[LAK on r2SCAN geometries] amorphous InGaZnO4, O atom (bonded to 1 In and 2 Ga; 3.85 Å from the defect) at interstitial H (charge -1; as a hydroxyl; nearest metals Ga at 2.7 Å, In at 2.8 Å, In at 2.8 Å, Zn at 2.9 Å and In at 2.9 Å) (remark: such values missed their lab check; a learned potential made the glass; it may ionize in a larger cell; metals trap two of the electrons, and in HSE06 such forms are almost never as stable as charge +1): C_Q(¹⁷O) = 5.22 MHz